Simulation summary

| Crystal | Theory | ΔE (vs. P41212 phase) [meV per atom] |
|---|---|---|
| α-quartz SiO₂ | r²SCAN | -6.19 |